DFT results

amorphous SiO2 with 4.1 OH per nm², surface Si atom (bonded to 3 O, and to S of the adsorbate; 1.7 Å below the adsorbate-free surface's top heavy atom) beside the adsorbed product of the step OH* + EtSH → SEt* + H2O, coverage 0.69 per nm² by r2SCAN ΔSCF on r2SCAN+rVV10 geometries (remark: its lab check passed, but had no case like this; one small patch, and a learned potential made the glass; the surface is metastable, as it has a lower form; the product may have lower forms) -> core-level Si 2p3/2 binding energy (from the vacuum level of the adsorbate-free surface, calibrated to one measured line) 108.37 eV, core-level Si 2p3/2 binding-energy shift (relative to the substrate's own line) -0.49 eV, initial-state part of the Si 2p3/2 shift (relative to the substrate's own line) -0.18 eV, final-state (screening) part of the Si 2p3/2 shift (relative to the substrate's own line) -0.31 eV
bare Si(100), with buckled dimers (p(2×2)), surface Si atom (bonded to 3 Si, and to Si of the adsorbate; 0.4 Å below the adsorbate-free surface's top heavy atom) beside reacted SiI4 (split into I2Si (on Si) and 2 × I (on Si)), coverage 0.85 per nm² by PBEsol ΔSCF on r2SCAN+rVV10 geometries (remark: its lab check passed, but had no case like this; other products may be lower) -> core-level Si 2p3/2 binding energy (from the vacuum level of the adsorbate-free surface, calibrated to one measured line) 104.21 eV, core-level Si 2p3/2 binding-energy shift (relative to the substrate's own line) -0.13 eV
clean NiSi(010) surface (indexed in Pnma with b as the shortest axis), surface Si atom (bonded to 6 Ni and Si; 1.7 Å below the surface's top heavy atom; one of 8 alike) by PBEsol ΔSCF on r2SCAN+rVV10 geometries (remark: its lab check passed, but had no case like this; the thin slab distorts; the surface is metastable, as it has a lower form) -> core-level Si 2p3/2 binding energy (from the Fermi level, calibrated to one measured line) 99.53 eV, core-level Si 2p3/2 binding-energy shift (relative to the substrate's own line) -0.23 eV